Simulation summary

r2SCAN+rVV10 run on β-Si3N4(0001) with 6.0 NH2 and 6.0 NH per nm², reaction N-H* + LaCp3 → N-La(C5H5)2* + CpH (first ligand exchange), 1.50 nm² cell (remark: this method missed its lab check on barriers) finished: activation energy Ea measured from the adsorbed state = 1.59 eV, ETS relative to the separated reactants = 0.37 eV, activation barrier for the reverse reaction, starting from the adsorbed products = 0.20 eV, overall energy barrier including desorption (largest rise from any state to a subsequent one) = 1.92 eV
r2SCAN+rVV10 run on 4-layer stack of WSi2N4 in AbBcBbA BcCaCcB CaAbAaC BcCaCcB stacking, sites lettered from the bottom, anions in capitals finished: van der Waals gap between the facing atomic planes of layers 1 and 2 from the bottom = 2.996 Å, van der Waals gap between the facing atomic planes of layers 2 and 3 from the bottom = 2.992 Å, van der Waals gap between the facing atomic planes of layers 3 and 4 from the bottom = 2.996 Å
r²SCAN run on interstitial Be in a-SiN:H with 20 at.% H, charge +1, Fermi level at mid-gap, mean over cells' lowest sites (remark: not checked against measurements; the glass is a bond-switching model; an electronic state is unsure; the glass settled further in some cells; the guest binds to a flaw of the glass in some cells) finished: E_sol (ref. bulk Be) = 0.22 eV, solution energy relative to a free Be atom = -3.58 eV
GGA-PBEsol run on WC (space group P-6m2), randomly placed Ti atoms on W sites, 2.9 per 100 lattice sites, or 6% of the W sites finished: volumetric mass density = 15.2 g cm⁻³, (V − V_perfect)/V_perfect at equal number of lattice sites (uncertainty ≥ 0.5 pp) = 0.0 %
HSE06-D3(BJ)//r2SCAN+rVV10 run on clean monoclinic ZrO2 (-111) surface, reaction Sn(NMe2)4 → Sn(NMe2)3* + NMe2* (dissociative adsorption), 1.33 nm² cell finished: theoretical gap between the highest occupied and lowest unoccupied levels of the unreacted thin slab (surface states included) = 5.25 eV, highest occupied orbital energy E_HOMO of the unreacted slab (vacuum level at zero) = -7.57 eV, vacuum-referenced LUMO level of the slab prior to the reaction = -2.32 eV, theoretical E_gap (thin slab, incl. surface states, TS) = 3.43 eV, theoretical HOMO–LUMO gap of the thin slab with adsorbed reaction products (including surface states) = 3.35 eV
RPBE run on Cu diffusing along the Σ11 (113)[1-10] STGB of fcc Al (remark: the same calculation in r2SCAN missed its lab check) finished: energy difference between substitutional Cu and the most stable state of Cu there = 0.00 eV, energy of the Cu_Al–v_Al pair above the most favourable Cu configuration there = 0.59 eV, excess energy of interstitial or interstitialcy Cu over the most favorable Cu state there = 0.34 eV
r2SCAN+rVV10 run on α-cristobalite SiO2(101) with 4.9 single silanols per nm², reaction O-Fe(C5H5)* + N2H4 → O-Fe(NHNH2)* + CpH (co-reactant's ligand exchange; following O-H* + FeCp2 → O-Fe(C5H5)* + CpH; the grafted Fe is bonded to one O and one OH of the surface), 1.63 nm² cell finished: zero-point energy correction to the activation energy from the adsorbed state = -0.17 eV, ZPE correction to the transition state energy, referenced to the separated reactants = -0.07 eV, zero-point energy correction to the adsorption energy before reaction = 0.10 eV, ZPE contribution to the overall reaction energy, with reactants and products both at infinite separation = -0.01 eV
GGA-PBEsol run on monoclinic HfO2 (space group P2_1/c, monoclinic), Mg_Hf center, charge +1, 1 unpaired electron (remark: rough, as a distortion around the defect is nearly unstable) finished: k_stretch(Mg–O) for the nearest O = 5.9 eV/Å², bond-stretching force constant between magnesium and each of its 2nd to 3rd closest oxygen atoms = 2.9 eV/Å², bond-stretching force constant k between Mg and its 4th closest O atom = 1.9 eV/Å², bond-stretching force constant k between Mg and its 5th closest O atom = 0.5 eV/Å², bond-stretching force constant k between Mg and its 6th closest O atom = -0.2 eV/Å², bond-stretching force constant k between Mg and its 7th closest O atom = 0.7 eV/Å²
rev-vdW-DF2//r2SCAN+rVV10 run on Ge(111), with one H on each top Ge atom, etch step (*Ge)SiH(OH)2 → *GeH + Si(OH)2(g) (Si(OH)2 leaving), 1.25 nm² cell (remark: r2SCAN+rVV10 missed its lab check on barriers; the group first parts from its back bond) finished: activation barrier = 1.93 eV, back-reaction barrier from an intermediate = 0.71 eV
optB86b-vdW run on AbA BcB-stacked Janus bilayer MoSSe (S-Mo-Se/Se-Mo-S), at -2% biaxial strain, sites lettered from the bottom, anions in capitals (remark: not checked against measurements) finished: theoretical energy band gap = 1.35 eV
optB88-vdW//rev-vdW-DF2 run on *Si3H8 decomposition to *SiH3SiH2 + *SiH3 over the Si-terminated (111) facet of NiSi2 already covered by 8.7 Cl adatoms per nm², 1.15 nm² cell (remark: the same calculation in rev-vdW-DF2 missed its lab check on clean surfaces' barriers; the surface itself rearranges; no saddle, and the path may rise further) finished: top of the proposed energy profile, referenced to the adsorbed reactant = 2.77 eV, apparent barrier along the proposed path, referenced to the gas-phase reactant = 2.25 eV
ωB97M-V/SMD//B3LYP-D4 run on the second transition state in the aqueous cleavage of the Si-O bond of SiF-O at a corner of the cube Si8O12, whose other corners bear H (a cluster model of SiO2) by H3PO4, 3 further explicit waters, etchant at 1 mol/L, associative path; at this point: Si-O breaks and 2 H transfers finished: Wiberg bond index of the Si–O bond to the leaving group = 0.38, IAO charge on the central Si atom = 1.94 e, IAO partial charge of the leaving oxygen atom = -0.90 e